First-principles data

KScS2 (11-20) (No. 166), film thickness 3.8 Å | r²SCAN | ionization potential: 5.57 eV
MgTe (100) (No. 136), film thickness 11.6 Å | TASK | ionization potential: 6.50 eV
rock-salt KBr (Fm-3m), (001) surface, 16.4 Å film | HSE06 | ionization potential: 6.80 eV; vs experiment: KBr (Fm-3m): ionisation energy = 8.37 eV (photoelectric threshold)
Hf3Zr2S9Te (Cm), sheet, 2 layers | r2SCAN+D3(BJ) (remark: doubtful) | ionization potential: 5.49 eV
SnO (010) (No. 19), film thickness 8.2 Å | HSE06 | ionization potential: 5.63 eV; vs experiment: SnO (P4/nmm): ionisation energy = 4.65 eV (film, p-type, measured in air, photoelectron spectroscopy in air)
BaZnO2 (Pnma), (100) surface, 11.9 Å film | HSE06 | ionization potential: 3.75 eV
GaAl4As2Sb3 (I-4m2), (100) surface, 4.2 Å film | HSE06 | ionization potential: 5.41 eV
Hf2ZrSnS8 (Pm), sheet, 2 layers | TM | ionization potential: 6.58 eV
BaZnP, film, in (010) orientation,, approximately 12 Å thick, indexed in the ordered unit cell, with Cu on the outermost Zn sites | HSE06 | ionization potential: 2.90 eV
Sr5N2S2 (010) (No. 12), film thickness 9.7 Å | TASK | ionization potential: 2.46 eV
Cd2ZnS2Te (Imm2), (100) surface, 6.2 Å film | r2SCAN+D4 (remark: doubtful: the cells may differ in a second way, such as a distortion that only some of them made, so their differences needn't come from the stated change) | ionization potential: 5.64 eV
chalcopyrite CuGaSe2 (110) (No. 122), film thickness 4.0 Å | r²SCAN | ionization potential: 5.78 eV